DFT results

LAK ΔSCF on r2SCAN geometries run on InGaZnO4 (amorphous, low density, 5.53 g/cm³), O atom (neighbours Ga at 1.85 Å (which has 4 O), In at 2.11 Å (4 O), In at 2.12 Å (5 O); 3.86 Å from the defect) at an O vacancy holding one H (charge +1; as H on metal; the missing O was bonded to 2 In and 1 Ga; nearest metals In at 2.0 Å, In at 2.2 Å, Ga at 2.9 Å, Ga at 3.1 Å and Zn at 3.2 Å) (remark: not checked against measurements; a learned potential made the glass; without the cell's charged background, about 0.2 eV higher per unit of positive charge) finished: O 1s XPS binding energy shift vs. the mean over O atoms in the defect-free film = 0.11 eV